[DFT (PBEsol)] WC in P-6m2, WC-type structure, in shear on (11-20) along [0001], other stresses relaxed (remark: not checked against measurements): critical engineering shear strain at the stress peak = 21 %
[ωB97M-V//r²SCAN+rVV10] fluorinated β-Ga2O3(010), with 11.6 F per nm², reaction Ga(acnac)3* → Ga vacancy + Ga(acnac)3(g) (acnac = 4-iminopent-2-en-2-olate) at a top Ga atom (originally bonded to 3 F and 2 O), 1.37 nm² cell (remark: not checked against measurements; a state may be metastable; the surface is metastable, as it has a lower form): E_des of the etch product = 6.29 eV
[r²SCAN+rVV10] fivefold site of GaF3(01-12), ligand transfer F* + AlCl(CH3)2 → CH3* + AlFCl(CH3), which hands CH3 to a top Ga atom (originally bonded to 5 F), 2.01 nm² cell (remark: this method missed its lab check on barriers; a more strongly bound state lies off this path): effective activation energy E_a,eff (largest uphill climb from any state to a later one, desorption included) = 2.43 eV
[HSE06 hybrid DFT] a Si vacancy with added 4 H near the interface of SiO2 on 4H-SiC(11-20), 2.3 Å into the 4H-SiC from interface 1 (remark: one site in one model; the defect moves or rebonds away from this site; its rebonding leaves an atom further out short of a bond; not checked against measurements): binding energy (positive if bound) relative to 4 separate atoms of interstitial H 6.8 Å into the 4H-SiC (Fermi level at the VBM of 4H-SiC) = 5.08 eV, binding energy (positive if bound) relative to 4 separate atoms of interstitial H 6.8 Å into the 4H-SiC (Fermi level at mid-gap of 4H-SiC) = 14.02 eV
[PBEsol on r²SCAN geometries] Mo3Si in Pm-3n, dissolved Os, rich limits set by the pure elements or spontaneous vacancies, ignoring other compounds (remark: the same calculation in r2SCAN missed its lab check; this route is in doubt): equilibrium E_a for Mo-vacancy-assisted diffusion from the ground-state site, Mo-rich = 5.29 eV, equilibrium E_a for Mo-vacancy-assisted diffusion from the ground-state site, Si-rich = 4.38 eV
[r2SCAN meta-GGA] Ni at the coincidence interface of Mo(110) with N-terminated WC-type TaN(0001), most stable site, one solute atom per 1.05 nm², matched at 15:14 surface cells, rotated by 0.4°, TaN strained by 1.4% and -0.7% (remark: an idealized interface, with no sites tried inside the TaN): shortest Ni–Mo interatomic distance involving the solute = 2.63 Å, shortest Ni–N interatomic distance involving the solute = 3.60 Å, Bader charge on the Ni solute atom = -0.52 e, Hirshfeld magnetic moment of the Ni solute = 0.00 Bohr magnetons, Voronoi volume V_V of solute Ni = 15.5 Å^3
[r²SCAN+rVV10] gamma-InSe in No. 160, Co interstitial (Co_i): cobalt Bader net charge at a total defect charge of +2 = 0.76 e, cobalt Bader net charge at a total defect charge of +1 = 0.62 e, cobalt Bader net charge at a total defect charge of 0 = -0.20 e
[r2SCAN meta-GGA] zinc-doped ZrO2, monoclinic P21/c polymorph, 3.12% cation-site substitution, 1.56% of O sites vacant as compensation, clamped to the polar phase's (001) plane at +2% biaxial strain, in its own lowest orientation, one quasi-random Zr31ZnO63 cell (remark: not checked against measurements): film energy relative to the polar orthorhombic phase (Pca2_1) film = -79.5 meV per formula unit
[DFT (PBEsol)] α-cristobalite SiO2(101) with 4.9 single silanols per nm², band of the Si-O stretch of OH bonded to Si (mixed with the motion of the slab's own bonds; bend of OH bonded to Si; the lower in wavenumber of 2 such; one mode per cell) at the reacting site before the step Zn-O-H* + Hf(NMe2)4 → Zn-O-Hf(NMe2)3* + HNMe2 (earlier: ZnMe2 binds at O-H and loses Me as CH4, then H2O replaces the grafted group's Me with OH, releasing CH4), 1.6 nm² cell (remark: not checked against measurements; rough, from few k-points): IR band intensity per simulation cell (sum over both field directions parallel to the surface) = 130 km/mol
[HSE06 hybrid DFT] nitrogen on the oxygen site near the interface of SiO2 on polar-face GaN, 1.3 Å into the amorphous SiO2 from interface 1, the Ga face, (0001), of GaN against SiO2, at a site bonded to 1 Ga + 1 Si, Fermi level at the VBM of GaN, against N2 molecules and O2 molecules (remark: one site in one model; includes a wider rearrangement of the stack; not checked against measurements): formation energy (q = +2) = 3.25 eV
[r2SCAN meta-GGA] amorphous-phase InGaZnO4, O atom (bonded to 1 In, 1 Ga and 1 Zn; 3.93 Å from the defect) at an O vacancy holding one H (charge -1; as H on metal; the missing O was bonded to 3 In and 1 Zn; nearest metals In at 2.1 Å, In at 2.1 Å, In at 2.4 Å, Zn at 2.4 Å and Zn at 3.0 Å) (remark: such values missed their lab check; a learned potential made the glass; it may ionize in a larger cell; metals trap two of the electrons, and in HSE06 such forms are almost never as stable as charge +1): C_Q (e²qQ/h) of ¹⁷O = 3.51 MHz, quadrupolar asymmetry = 0.50
[ωB97X-D3(BJ)] homogeneous gas reaction MoCl4 + SiCl3 → MoCl3 + SiCl4 (abstraction route): partial atomic charge (Hirshfeld) on Mo in product 1 = 0.56 e, new Si–Cl bond length in the second product = 2.02 Å, Mayer bond order of the new Si-Cl bond in the second product = 1.25, partial atomic charge of silicon in the second product (Hirshfeld method) = 0.34 e
[ωB97X-D3(BJ)] TS of the protolysis SiH3N(CH3)2(g) + CH3CH(CH3)OH(g) → SiH3OCH(CH3)2(g) + HN(CH3)2(g), singlet path: bond-forming H···N distance = 1.25 Å, forming-bond H-N Mayer BO = 0.49
[r2SCAN meta-GGA] amorphous In-Zn-O with In:Zn = 1:5, In atom (bonded to 5 O; to 4 O without the defect; 3.64 Å from the defect) at an O vacancy holding two H (charge +2; as one H on metal and a hydroxyl; the missing O was bonded to 2 In and 2 Zn; nearest metals Zn at 1.8 Å, In at 2.4 Å, In at 2.4 Å, Zn at 2.8 Å and Zn at 3.6 Å) (remark: not checked against measurements; a learned potential made the glass; without the cell's charged background, about 0.2 eV higher per unit of positive charge; with the core hole its sign may differ): initial-state In 1s core-level binding energy shift relative to the In average in the defect-free film = 0.56 eV, initial-state In 1s core-level shift (CLS) from the same atom's binding energy in the pristine structure = 0.06 eV
[harmonic transition-state theory on r²SCAN+rVV10//rev-vdW-DF2] the reaction CHCC* → CCC* + H* on Al-terminated D023-ZrAl3(110) (remark: the same calculation in rev-vdW-DF2 missed its lab check on barriers): log10 of the rate constant of the forward reaction in s⁻¹ at 200 °C = 2.3, log10 of the rate constant of the forward reaction in s⁻¹ at 300 °C = 4.2, log10 of the rate constant of the forward reaction in s⁻¹ at 400 °C = 5.6, log10 k_b (s⁻¹ per site, unit coverages) at 300 °C = 0.9
[PBEsol ΔSCF on r²SCAN+rVV10 geometries] bare monoclinic HfO2(-111), F atom (in F4Ta; bonded to Ta; one of 2 alike) of reacted TaF5 (split into F4Ta (on Hf and O) and F (on Hf)), coverage 0.76 per nm² (remark: not checked against measurements; other products may be lower): F 1s BE shift from the 5-atom average of F bonded to Ta in gas-phase TaF5 = -3.08 eV